Calculated properties

6-layer MoS2 stacked AbA BcB AbA BcB CaC AbA from bottom to top, sites lettered from the bottom, anions in capitals by HSE06 on r2SCAN+rVV10 geometries (remark: not checked against measurements) => layer-projected weight of the valence band maximum (VBM) on layer 6 from the bottom 12 %, E_CBM at K w.r.t. the vacuum above the top surface -4.372 eV, CBM weight on layer 1 from the bottom 0.00 %, CBM weight on layer 2 from the bottom 0.00 %, CBM weight on layer 3 from the bottom 100 %, CBM weight on layer 4 from the bottom 0.00 %